1. orthorhombic BiMnSe₂Br (Pnma, No. 62): r²SCAN+rVV10 separation of the two highest valence bands in the VBM spin channel 0.00 eV
2. orthorhombic CsMnSe₂ (Immm, No. 71): r²SCAN+rVV10 separation of the two highest valence bands in the VBM spin channel 0.02 eV
3. KCuZnF6 (Imma): r²SCAN separation of the two highest valence bands in the VBM spin channel 0.00 eV
4. cubic LiAlCr₄S₈ (F4̄3m, No. 216): r²SCAN separation of the two highest valence bands in the VBM spin channel 0.00 eV
5. monoclinic VP₂O₇ (P2₁/c, No. 14): r²SCAN+U separation of the two highest valence bands in the VBM spin channel 0.00 eV
6. orthorhombic Fr₂CoS₂ (Ibam, No. 72): r²SCAN+rVV10 separation of the two highest valence bands in the VBM spin channel 0.00 eV
7. monoclinic Ag₂Sc₂NpS₆ (C2/m, No. 12): r²SCAN separation of the two highest valence bands in the VBM spin channel 0.06 eV
8. BaNdCuO2(BO3) (P4bm): r²SCAN separation of the two highest valence bands in the VBM spin channel 0.89 eV
9. monoclinic RbIrHCl₆ (Pm, No. 6): r²SCAN+rVV10 separation of the two highest valence bands in the VBM spin channel 0.02 eV
10. monoclinic Ca₂MnN₃ (C2/c, No. 15): r²SCAN separation of the two highest valence bands in the VBM spin channel 0.00 eV
11. cubic CoF₂ (Pa3̄, No. 205): r²SCAN+U separation of the two highest valence bands in the VBM spin channel 0.00 eV
12. CuMgPt2O6 (Cmmm): r²SCAN separation of the two highest valence bands in the VBM spin channel 0.51 eV
13. rhombohedral K₄Ce₃PmS₈ (R3̄m, No. 166): r²SCAN+rVV10 separation of the two highest valence bands in the VBM spin channel 0.00 eV, splitting between the highest spin-up and highest spin-down valence states 2.04 eV
14. monoclinic Li₄GaOsO₆ (C2, No. 5): r²SCAN separation of the two highest valence bands in the VBM spin channel 0.13 eV
15. rhombohedral Tl₄Y₃NpS₈ (R3̄m, No. 166): r²SCAN+rVV10 separation of the two highest valence bands in the VBM spin channel 0.05 eV
16. orthorhombic K₂CoTiS₄ (Fddd, No. 70): r²SCAN+rVV10 separation of the two highest valence bands in the VBM spin channel 0.00 eV
17. CsCeTiS4 (P21/m): r²SCAN+rVV10 separation of the two highest valence bands in the VBM spin channel 0.00 eV, splitting between the highest spin-up and highest spin-down valence states 1.36 eV
18. monoclinic InCrF₃ (C2/m, No. 12): r²SCAN+U+rVV10 separation of the two highest valence bands in the VBM spin channel 0.04 eV
19. LiAgRuCl6 (P-31c): r²SCAN separation of the two highest valence bands in the VBM spin channel 0.39 eV
20. Na3La2TiS6 (C2/m): r²SCAN separation of the two highest valence bands in the VBM spin channel 1.48 eV
21. tetragonal CsCmS₄ (P4/nbm, No. 125): r²SCAN+rVV10 separation of the two highest valence bands in the VBM spin channel 0.61 eV
22. CrF5 (Pbcm): r²SCAN+U+rVV10 separation of the two highest valence bands in the VBM spin channel 0.00 eV
23. CuFeV2O7 (C2): r²SCAN+U separation of the two highest valence bands in the VBM spin channel 0.06 eV
24. trigonal Ba₃Ta₂VO₉ (P3̄m1, No. 164): r²SCAN+U separation of the two highest valence bands in the VBM spin channel 0.09 eV